First-principles data

V2MoFe in Fm-3m by LDA → frequency of the lowest Γ-point optical mode (negative values denote imaginary frequencies) 229.2 cm-1
Ge3S3SeTe2 in P31m, on the lattice of Hf3S3SeTe2 by rVV10 → frequency of the lowest Γ-point optical mode (negative values denote imaginary frequencies) -34.59 cm-1